Computed values

We ran DD-RSH-CAM on bromine on the antimony site (BrSb) in ordered AlSb₀.₁₂₅As₀.₈₇₅ (F-43m, no. 216) (an ordered alloy) and found that its distance from the Br atom to its nearest neighbour, Al (charge +2) is 2.69 Å, its displacement of the Br atom from the lattice site (charge +2) is 0.03 Å, its distance from the Br atom to its nearest neighbour, Al (charge 0) is 2.62 Å and its displacement of the Br atom from the lattice site (charge 0) is 0.12 Å.